{"formula": "V3B2(110)/cubic TaN(100)", "xc": "r2SCAN+rVV10", "work of separation [J/m²]": 4.14, "shortest distance across [Å]": 2.15, "contact potential [eV]": 1.89}
{"formula": "F-43m CdS(110) on Cmcm Gd3NbO7(100)", "xc": "r2SCAN+rVV10", "work of separation [J/m²]": 1.20, "shortest distance across [Å]": 2.17, "interface dipole [eV]": 1.95}
{"formula": "Pm-3m RbMnF3(111) on 6H SiC(0001)B", "xc": "r2SCAN+rVV10", "work of separation [J/m²]": 2.22, "shortest distance across [Å]": 1.86, "interface dipole [eV]": -0.461}
{"formula": "TiN(100)/Cs2ZrCl6(100)", "xc": "r2SCAN+rVV10", "remark": "this method failed a lab check: work of separation", "work of separation [J/m²]": 0.210}
{"formula": "CaP(10-10)/orthorhombic perovskite BaTiO3(010)", "xc": "r2SCAN+rVV10", "work of separation [J/m²]": 1.25, "shortest distance across [Å]": 1.67, "interface dipole [eV]": -1.18}
{"formula": "P4/mmm TaRu(110) on Fm-3m TiC(100), fit 2", "xc": "r2SCAN+rVV10", "work of separation [J/m²]": 3.63, "shortest distance across [Å]": 2.21, "contact potential [eV]": -0.0779}
{"formula": "MoSi2(110)/InGa3N4(010) [wurtzite (11-20)]", "xc": "r2SCAN+rVV10", "remark": "this method failed a lab check: work of separation", "work of separation [J/m²]": 1.91}
{"formula": "BAs(110)/CdF2(111)", "xc": "r2SCAN+rVV10", "work of separation [J/m²]": 1.45, "shortest distance across [Å]": 1.45, "interface dipole [eV]": 0.421}
{"formula": "I4/mmm In(110) on Cmcm CaTi2O4(001)", "xc": "r2SCAN+rVV10", "work of separation [J/m²]": 1.27, "shortest distance across [Å]": 3.17, "contact potential [eV]": 1.42}
{"formula": "CaNb2O4(100)/AlAs(110)", "xc": "r2SCAN+rVV10", "work of separation [J/m²]": 0.975, "shortest distance across [Å]": 2.69, "interface dipole [eV]": -0.340}
{"formula": "CuSe2(010)/NiSi(111)", "xc": "r2SCAN+rVV10", "work of separation [J/m²]": 1.84, "shortest distance across [Å]": 2.33, "contact potential [eV]": 0.713}
{"formula": "Ta2C(01−12)–Sn(100) interface", "xc": "r2SCAN+rVV10", "work of separation [J/m²]": 2.75, "work of adhesion (at most twice the metal's surface energy) [J/m²]": 1.19, "contact angle [degrees]": 0, "spacing [Å]": 1.94}